- ordinary Ge–Ge bond in the vicinity of the interface of nitrided GeO2 with (001) germanium, z = 0.1 Å into a-GeO2 (z = 0 at interface 2), bonding neighbors: 3 Ge, 1 O: HSE06 (remark: one site in one model; not converged with the cell's size; this method missed its lab check) effective Hubbard correlation energy U of the defect at charge -1 -1.53 eV
- a Si vacancy near the interface of nitrided SiO2 on the polar faces of 4H-SiC, 1.3 Å into the 4H-SiC from interface 2, the C face, (000-1), of 4H-SiC against nitrided SiO2, at a site bonded to 2 C + 2 N: r2SCAN (remark: one site in one model; the defect moves or rebonds away from this site; includes a wider rearrangement of the stack; not converged with the cell's size; the same calculation in HSE06 missed its lab check) effective Hubbard correlation energy U of the defect at charge +1 -0.26 eV, effective Hubbard correlation energy U of the defect at charge 0 0.80 eV
- extra O atom at an interstitial site near the amorphous HfO2/amorphous InGa3Zn2O8 interface, 0.3 Å inward from interface 1 in amorphous InGa3Zn2O8, bonded to 1 O + 2 Zn at q = +1 and to 2 Hf + 2 Zn at q = -2: TASK (remark: one site in one model; includes a wider rearrangement of the stack; not converged with the cell's size; the same calculation in HSE06 missed its lab check) effective Hubbard correlation energy U of the defect at charge 0 0.79 eV
- missing aluminum atom near the interface of Al0.5Ga0.5N coherently grown on GaN(0001), 6.0 Å into Al0.5Ga0.5N from interface 2, N-face GaN (000-1) / Al0.5Ga0.5N, 4-fold N coordination: HISS (remark: one site in one model; the defect moves or rebonds away from this site; not converged with the cell's size; the same calculation in HSE06 missed its lab check) effective Hubbard correlation energy U of the defect at charge +3 0.94 eV
- O substituting for As near the interface of Al2O3 with As-terminated In0.5Ga0.5As(001), distance into In0.5Ga0.5As from interface 1 of 4.4 Å, interface 1 being the upper (001) face of In0.5Ga0.5As with As termination, against Al2O3, neighbours 2 Ga + 2 In: r2SCAN (remark: one site in one model; includes a wider rearrangement of the stack; the same calculation in HSE06 missed its lab check) effective Hubbard correlation energy U of the defect at charge 0 -0.37 eV
- near-interface As vacancy at Al2O3 on As-terminated GaAs(001), 3.6 Å into the GaAs from interface 1, the upper As-terminated (001) face of GaAs against Al2O3, at a site bonded to 4 Ga: TASK (remark: one site in one model; includes a wider rearrangement of the stack; the defect moves or rebonds away from this site; the same calculation in HSE06 missed its lab check) effective Hubbard correlation energy U of the defect at charge +2 -0.79 eV, effective Hubbard correlation energy U of the defect at charge +1 1.18 eV